{"compound": "EtCOOH adsorbed on bare Co(0001)", "system": "coverage 1.19 × 10¹⁴ cm⁻², molecular state", "method": "r2SCAN+rVV10", "net Bader charge of the adsorbate [e]": -0.08, "work function change upon adsorption [eV]": -1.36, "absolute value of the Hirshfeld magnetic moment on the adsorbate [μ_B]": 0.04}
{"compound": "SiH3SiH2 adsorbed on Mo(110) with an O precoverage of 10.7 nm⁻²", "system": "supercell area of 1.12 nm²", "method": "rev-vdW-DF2", "remark": "the layer rearranges into a higher form than its reference, and a lower one may exist; an adsorbed state may be short-lived; the layer has a lower arrangement that the search missed", "net Bader charge of the adsorbate [e]": -0.22, "adsorption-induced work function change [eV]": -0.26, "upper end of the adsorbate's harmonic vibrational spectrum [cm^-1]": 2163}
{"compound": "atomic H coadsorbed with 5.9 preadsorbed C2H5 per nm² on Ru(10-15)", "system": "supercell area of 1.35 nm²", "method": "rev-vdW-DF2", "remark": "the layer rearranges into a lower form than its reference; the search may have missed a lower arrangement of the layer", "net Bader charge of the adsorbate [e]": -0.24, "adsorption-induced work function change [eV]": 0.02, "upper end of the adsorbate's harmonic vibrational spectrum [cm^-1]": 1325}
{"compound": "atomic H adsorbed on α-quartz SiO2(0001) with 9.7 geminal silanols per nm²", "system": "coverage of 0.70 × 10¹⁴ cm⁻²", "method": "r2SCAN+rVV10", "net Bader charge of the adsorbate [e]": 0.01, "adsorption-induced vacuum level shift [eV]": 0.00, "absolute value of the Hirshfeld magnetic moment on the adsorbate [μ_B]": 0.87}
{"compound": "Al(CH3)(ads) on Al3Ta(110) with Al termination", "method": "rev-vdW-DF2", "net Bader charge of the adsorbate [e]": 0.24, "work function change upon adsorption at one adsorbate per 1.4 nm² [eV]": -0.04, "upper end of the adsorbate's harmonic vibrational spectrum [cm^-1]": 3022}
{"compound": "C2H4 adsorbed on a free sheet of graphene", "system": "coverage 0.77 per nm², intact", "method": "r2SCAN+rVV10", "net Bader charge of the adsorbate [e]": 0.01, "work function change upon adsorption [eV]": 0.02}
{"compound": "atomic F adsorbed on GaN(10-10), with one F on each top Ga and one H on each top N", "system": "coverage of 1.01 × 10¹⁴ cm⁻²", "method": "r2SCAN+rVV10", "remark": "the program warned about an electronic state; a self-trapped state could be lower; the gap nearly closes, so it's sensitive to the cell and method", "net Bader charge of the adsorbate [e]": -0.75, "adsorption-induced vacuum level shift [eV]": 0.40, "absolute value of the Hirshfeld magnetic moment on the adsorbate [μ_B]": 0.00}
{"compound": "surface-bound IrCl on IrSi (011) in the b < a < c axis setting, Si-terminated", "method": "rev-vdW-DF2", "net Bader charge of the adsorbate [e]": -1.01, "work function change upon adsorption at one adsorbate per 1.57 nm² [eV]": 0.27, "upper end of the adsorbate's harmonic vibrational spectrum [cm^-1]": 333}
{"compound": "NH3 adsorbed on chlorinated α-Al2O3(0001), with 5.1 terminal Cl and 5.1 bridging OH per nm²", "system": "coverage 0.73 × 10¹⁴ cm⁻², molecular state", "method": "r2SCAN+rVV10", "remark": "at best metastable, as a reacted form is lower in r2SCAN+rVV10", "net Bader charge of the adsorbate [e]": 0.02, "adsorption-induced vacuum level shift [eV]": -0.60}
{"compound": "B2H6 adsorbed on bare bixbyite Y2O3(111)", "system": "coverage 0.52 per nm², intact", "method": "r2SCAN+rVV10", "remark": "at best metastable, as a reacted form is lower in r2SCAN+rVV10", "net Bader charge of the adsorbate [e]": -0.06, "adsorption-induced vacuum level shift [eV]": -0.08}
{"compound": "CH3N(C)CHC adsorbed on the Ni(111) surface", "method": "rev-vdW-DF2", "net Bader charge of the adsorbate [e]": -0.65, "work function change upon adsorption at one adsorbate per 0.85 nm² [eV]": -1.28, "upper end of the adsorbate's harmonic vibrational spectrum [cm^-1]": 3073}
{"compound": "AlMe2Cl adsorbed on bare rutile GeO2(110)", "system": "coverage 0.93 × 10¹⁴ cm⁻², molecular state", "method": "r2SCAN+rVV10", "remark": "at best metastable, as a reacted form is lower in r2SCAN+rVV10", "net Bader charge of the adsorbate [e]": 0.24, "adsorption-induced vacuum level shift [eV]": -0.11}
{"compound": "ring-C6 adsorbed on Co/Si-terminated CoSi(100)", "system": "ring-C6: a ring of bare carbon atoms", "method": "rev-vdW-DF2", "remark": "the surface itself rearranges", "net Bader charge of the adsorbate [e]": -3.17, "work function change upon adsorption at one adsorbate per 1.17 nm² [eV]": 0.25, "upper end of the adsorbate's harmonic vibrational spectrum [cm^-1]": 1264}
{"compound": "adsorbed Mo(PF3) on β-phase Mo2N(001) with a mixed Mo–N termination", "method": "rev-vdW-DF2", "net Bader charge of the adsorbate [e]": -0.21, "work function change upon adsorption at one adsorbate per 1.08 nm² [eV]": 0.48, "upper end of the adsorbate's harmonic vibrational spectrum [cm^-1]": 759}
{"compound": "SiBr adsorbed on the (131) surface of C54-phase TiSi2 with mixed Si/Ti termination (lattice parameters a < b < c)", "method": "rev-vdW-DF2", "remark": "some starts fell apart, so it may be short-lived", "net Bader charge of the adsorbate [e]": -0.44, "work function change upon adsorption at one adsorbate per 1.11 nm² [eV]": 0.19, "upper end of the adsorbate's harmonic vibrational spectrum [cm^-1]": 263}
{"compound": "Cu(acac) adsorbed on Cu(111)", "system": "acac: acetylacetonate", "method": "rev-vdW-DF2", "net Bader charge of the adsorbate [e]": -0.20, "work function change upon adsorption at one adsorbate per 0.9 nm² [eV]": -0.85, "upper end of the adsorbate's harmonic vibrational spectrum [cm^-1]": 3106}
{"compound": "RuCp adsorbed on Ru/Si-terminated CsCl-type RuSi(110)", "method": "rev-vdW-DF2", "net Bader charge of the adsorbate [e]": -0.10, "work function change upon adsorption at one adsorbate per 0.97 nm² [eV]": -0.91, "upper end of the adsorbate's harmonic vibrational spectrum [cm^-1]": 3156}
{"compound": "CHOH adsorbed on the Co/Si-terminated CoSi2(110) surface", "method": "rev-vdW-DF2", "net Bader charge of the adsorbate [e]": -1.04, "work function change upon adsorption at one adsorbate per 1.21 nm² [eV]": 0.11, "upper end of the adsorbate's harmonic vibrational spectrum [cm^-1]": 3471}
{"compound": "Ti(CH3)Br3 adsorbed on Al-terminated γ-TiAl(110)", "method": "rev-vdW-DF2", "net Bader charge of the adsorbate [e]": -1.63, "work function change upon adsorption at one adsorbate per 1.37 nm² [eV]": 0.23, "upper end of the adsorbate's harmonic vibrational spectrum [cm^-1]": 3008}
{"compound": "SiH(CH3)2 adsorbed on the W(110) surface", "method": "rev-vdW-DF2", "net Bader charge of the adsorbate [e]": -0.31, "work function change upon adsorption at one adsorbate per 1.14 nm² [eV]": -0.59, "upper end of the adsorbate's harmonic vibrational spectrum [cm^-1]": 3032}
{"compound": "TiN(111) with 1 ML O on the next N sites, H on 1/3 of the O, and adsorbed MoOCl4", "system": "coverage 1.08 × 10¹⁴ cm⁻², molecular state", "method": "r2SCAN+rVV10", "remark": "an idealized termination; a bond of the surface opens", "net Bader charge of the adsorbate [e]": -1.44, "work function change upon adsorption [eV]": 2.15, "absolute value of the Hirshfeld magnetic moment on the adsorbate [μ_B]": 1.23}
{"compound": "Rh(cyclo[CCHCHCHCH])(ads) on rhodium (111)", "method": "rev-vdW-DF2", "net Bader charge of the adsorbate [e]": -0.17, "work function change upon adsorption at one adsorbate per 1.01 nm² [eV]": -0.98, "upper end of the adsorbate's harmonic vibrational spectrum [cm^-1]": 3096}
{"compound": "Ni(CH3N(CH3)CH2C(CH3)O)(dmap) adsorbed on Ni-terminated δ-Ni2Si(100) (axes b < a < c)", "system": "dmap: 1-dimethylamino-2-propoxide", "method": "rev-vdW-DF2", "net Bader charge of the adsorbate [e]": -0.73, "work function change upon adsorption at one adsorbate per 1.57 nm² [eV]": -1.44, "upper end of the adsorbate's harmonic vibrational spectrum [cm^-1]": 3084}
{"compound": "BCl3 adsorbed on Si(100)-(2×1), with one Cl on each dimer atom", "system": "coverage 0.85 per nm², intact", "method": "r2SCAN+rVV10", "net Bader charge of the adsorbate [e]": 0.00, "adsorption-induced vacuum level shift [eV]": 0.04}
{"compound": "MoO2Cl2 on fluorinated cubic bixbyite In2O3(111) with F_br at 3.4 nm⁻²", "system": "coverage 0.56 × 10¹⁴ cm⁻², molecular state", "method": "r2SCAN+rVV10", "remark": "a bond of the surface opens", "net Bader charge of the adsorbate [e]": -0.03, "adsorption-induced vacuum level shift [eV]": 0.33}
{"compound": "CCCC adsorbed on Si-terminated NiSi2(111)", "method": "rev-vdW-DF2", "remark": "the surface itself rearranges", "net Bader charge of the adsorbate [e]": -3.56, "work function change upon adsorption at one adsorbate per 1.15 nm² [eV]": 0.05, "upper end of the adsorbate's harmonic vibrational spectrum [cm^-1]": 1448}
{"compound": "pyridine* on clean Ti(0001)", "system": "coverage 0.84 × 10¹⁴ cm⁻², molecular state", "method": "r2SCAN+rVV10", "remark": "the slab's magnetism is unchecked; the slab's magnetism is probably much exaggerated; some Bader basins are ill defined", "net Bader charge of the adsorbate [e]": -3.14}
{"compound": "SiMe3(NHSiMe3) adsorbed on amorphous Si3N4 with 4.3 NH2 and 4.3 NH per nm²", "system": "coverage 0.86 × 10¹⁴ cm⁻², molecular state", "method": "r2SCAN+rVV10", "remark": "one small patch, and a learned potential made the glass; the surface is metastable, as it has a lower form", "net Bader charge of the adsorbate [e]": -0.03, "adsorption-induced vacuum level shift [eV]": 0.50}
{"compound": "SiH3 on Si-terminated tetragonal MoSi2(112) with 19.4 preadsorbed Mo atoms per nm²", "system": "supercell area of 1.24 nm²", "method": "rev-vdW-DF2", "remark": "the surface itself rearranges; an adsorbed state may be short-lived", "net Bader charge of the adsorbate [e]": -0.69, "adsorption-induced work function change [eV]": 0.09, "upper end of the adsorbate's harmonic vibrational spectrum [cm^-1]": 1447}
{"compound": "acetylacetone (enol) adsorbed on bare NiSi(010), in the setting Pnma, whose b is the shortest axis", "system": "coverage 0.89 × 10¹⁴ cm⁻², molecular state", "method": "r2SCAN+rVV10", "remark": "the thin slab distorts; the surface is metastable, as it has a lower form", "net Bader charge of the adsorbate [e]": -1.62, "work function change upon adsorption [eV]": -0.95}
{"compound": "SiMe2(NMe2)2 adsorbed on hydroxylated hexagonal La2O3(0001), with 10.0 OH per nm²", "system": "coverage 0.83 × 10¹⁴ cm⁻², molecular state", "method": "r2SCAN+rVV10", "remark": "one of several forms of this termination; the surface is metastable, as it has a lower form", "net Bader charge of the adsorbate [e]": 0.01, "adsorption-induced vacuum level shift [eV]": -0.26}
{"compound": "MoF6/a-InGaZnO4 with 6.9 surface OH groups per nm²", "system": "coverage 0.86 × 10¹⁴ cm⁻², molecular state", "method": "r2SCAN+rVV10", "remark": "one small patch, and a learned potential made the glass; the surface is metastable, as it has a lower form; at best metastable, as a reacted form is lower in r2SCAN+rVV10; a bond of the surface opens", "net Bader charge of the adsorbate [e]": -0.73, "adsorption-induced vacuum level shift [eV]": 1.15}